Calculations on a neutral zinc-on-cadmium antisite (site 1 of 3) in MgCd3Zn2Se6 (P3m1) (supercell size: 48 atoms, reference: pure elements) with PET-OMat-S (machine-learned potential) yield an energy of formation of -0.2 eV.
With GGA-PBEsol, we obtain for the (010) surface of Ti2CoNiSi2 (Pmc21) (film thickness 13.8 Å) a surface energy γ of 2.9 J/m².
With r²SCAN, we obtain for In substituting for Sn in MgRhCuSn (F-43m) (25% In) (remark: doubtful) a N(E) within ~0.4 eV of EF of 0.372 states/eV per atom.
In the lab, Cu2FeSnS4 (I-42m) shows a band gap of 1.5 eV. With HSE, we obtain for CFTS (I-42m) (remark: not the ground state) a calculated widest band gap in the vicinity of the Fermi level of 1.212 eV, a calculated gap between the highest occupied and lowest unoccupied levels of 1.212 eV and a highest spin moment of any atom of 3.477 μ_B.
With HSE, we obtain for BiCrS3 (P-1) a calculated widest band gap in the vicinity of the Fermi level of 1.101 eV, a calculated gap between the highest occupied and lowest unoccupied levels of 1.101 eV and a highest spin moment of any atom of 3.110 μ_B.
Calculations on the (110) surface of Ir2PtNiAl4 (P4mm) (film thickness 4.2 Å) with r²SCAN yield a mean nearest-neighbor separation of 2.526 angstrom, a slab thickness d between the centres of the outermost atoms of 2.138 angstrom and a minimum nearest-neighbour distance of 2.448 angstrom.
Calculations on W substituting for Ta in TaCo2Al (Fm-3m) (1 in 8) with PBEsol+DMFT yield a highest long-lived on-site d-electron moment in the paramagnetic (PM) phase of 0.559 μ_B and a largest instantaneous d-electron local moment of 1.473 μ_B.
Calculations on the (101) surface of Co2TlSe2 (I4/mmm) (film thickness 7.3 Å) with DFT-LDA yield a WF of 4.3 eV.